In2O3 (amorphous), O atom (neighbours In at 2.12 Å (which has 6 O), In at 2.14 Å (6 O), In at 2.16 Å (5 O)), defect-free quenched configuration #6, spectral broadening 1 eV, measured ZnO peak used as the energy calibration standard by r²SCAN with a full core hole (remark: such values missed their lab check; a learned potential made the glass) => onset of the O K-edge absorption (where the cross-section reaches 0.25 Mb) 531.25 eV, centroid of the O K-edge absorption (over 528 to 548 eV) 537.87 eV, peak energy of the O K-edge absorption (1st of 2 peaks) 533.1 eV, peak energy of the O K-edge absorption (2nd of 2 peaks) 538.3 eV
Si dangling bond (backed by three C) with As in place of the Si near the interface of nitrided SiO2 on the polar faces of 4H-SiC, d = 0.7 Å into 4H-SiC, interface 1, 4H-SiC (0001) (Si face)/nitrided SiO2 by r2SCAN meta-GGA (remark: one site in one model; one charge is only metastable; the same calculation in HSE06 missed its lab check) => transition level above valence band of 4H-SiC (+1/0) -0.17 eV
amorphous In-Zn oxide (In:Zn = 1:2), O atom (neighbours Zn at 1.97 Å (which has 4 O), Zn at 2.08 Å (5 O), In at 2.17 Å (6 O), Zn at 2.37 Å (4 O); 2.57 Å from the defect) at interstitial H (charge -1; as H on metal; nearest metals Zn at 1.6 Å, In at 1.8 Å, Zn at 2.3 Å, Zn at 3.3 Å and In at 3.4 Å) by r²SCAN ΔSCF (remark: not checked against measurements; a learned potential made the glass; usually not the lowest form at this charge; without the cell's charged background, about 0.2 eV higher per unit of positive charge) => core-level O 1s binding-energy shift (relative to its element's mean in the defect-free film) -0.66 eV
NbAl3 intermetallic (space group I4/mmm, No. 139), boron hopping between interstitial positions, fastest diffusion direction, nearly isotropic, p(B2H6) = p(H2) = 1 bar, assuming a dilute solution and no compound formation by RPBE + harmonic transition-state theory on rescaled r²SCAN geometries and vibrations (remark: not checked against measurements) => log10 of the permeability in atoms/(m s) (100 °C) -21.1, log10 of the permeability in atoms/(m s) (400 °C) 0.8, log10 of the permeability in atoms/(m s) (800 °C) 11.2
bare NiAl(110), ordered monolayer of the thiol C2H6S (R-SH → RS* + ½ H2, R = ethyl), 3.46 molecules per nm², 2 per cell by r²SCAN+rVV10 on rev-vdW-DF2 geometries (remark: not checked against measurements) => reaction energy per molecule (from the uncoated surface and the gas, negative if favourable) -1.41 eV, work function of the uncoated surface 4.88 eV
the reaction CH2CHCH2* → CH2CHCH* + H* on Ir(100) by harmonic transition-state theory on r²SCAN+rVV10//rev-vdW-DF2 (remark: the same calculation in rev-vdW-DF2 missed its lab check on barriers) => log10 of the forward rate constant in s⁻¹ (200 °C) 11.8, log10 of the forward rate constant in s⁻¹ (300 °C) 12.0, log10 of the forward rate constant in s⁻¹ (400 °C) 12.2, log10 of the backward rate constant in s⁻¹ (300 °C, per site at unit coverages) 5.8
yttrium aluminum nitride (YAl3N4) (space group Cm, No. 8), yttrium-site palladium (Pd(Y)), alloy with an ordered atomic arrangement by DD-RSH-CAM (remark: a further charge may be stable) => highest stable charge 3 e
gallium nitride (GaN), tin-manganese pair (Sn(Ga)–Mn(Ga)), spin-polarized, total moment 3 μB at charge state +2 and 4 μB at charge state +1 by r2SCAN meta-GGA (remark: the pair isn't bound at some charges; such values missed their lab check) => emission width at 0 K (electron capture at charge +2) 0.44 eV
interstitial-type H defect near the boundary of non-crystalline La2O3 on non-crystalline SiO2, z = 3.5 Å into a-SiO2 (z = 0 at interface 2), nearest bonded atoms 1 O at q = +1 and 1 Si at q = -1 by r2SCAN meta-GGA (remark: one site in one model; a metastable level in HSE06; not converged with the cell's size; its depth differs with its charge; the same calculation in HSE06 missed its lab check) => transition level above valence band of amorphous La2O3 (0/-1) 0.33 eV
monoclinic ZrO2, oxygen vacancies, threefold-coordinated O site, +2 charge state, free-carrier scattering neglected, directionally averaged by HSE06 (partly with r²SCAN force constants) + T-matrix and Boltzmann transport (remark: the same calculation in r2SCAN missed its lab check on dopants that give free carriers; the defect's scattering is probably a little low; the host's anharmonic force constants fit less well than usual; a lower structure may have been missed; this charge state may not be the stable one) => lattice thermal conductivity at 300 K (1e21 defects/cm³) 5.07 W/(m K)
P42/nmc-phase Hf0.5Zr0.5O2 whose cation sites are 6.25% La and whose anion sites are 3.12% H, zero stress, one Hf15Zr15La2O62H2 special quasirandom structure (SQS) by r²SCAN+rVV10 (remark: not checked against measurements) => shortest edge of the pseudocubic cell 5.096 Å, middle edge of the pseudocubic cell 5.118 Å, longest edge of the pseudocubic cell 5.209 Å
TaN (space group P-62m), ε-phase structure, in shear on (11-20) along [0001], other stresses relaxed by RPBE => true shear stress (at 17.5% shear strain) 22.8 GPa, true shear stress (at 19.2% shear strain) 22.3 GPa, true shear stress (at 21% shear strain) 21.3 GPa